DFT results

r²SCAN run on Hf2Be17 in No. 166 finished: bulk modulus = 134 GPa
r²SCAN run on V2Os3Si2 in R3m finished: states at the Fermi level per eV per atom of its element (V 3d) = 0.093, states at the Fermi level per eV per atom of its element (Os 5d) = 0.034, states at the Fermi level per eV per atom of its element (Si 3p) = 0.007
r²SCAN run on boron trisulfide (B2S3) in No. 9 finished: elastic constant (C11) = 153 GPa, elastic constant (C12) = 34.9 GPa, elastic constant (C13) = 36.4 GPa, elastic constant (C22) = 161 GPa, elastic constant (C23) = 42.3 GPa, elastic constant (C33) = 257 GPa
r2SCAN+rVV10 run on Rb2KPdO2 in No. 58 finished: energy above hull = 85 meV/atom, cohesive energy = 3.11 eV/atom, density = 4.14 g/cm³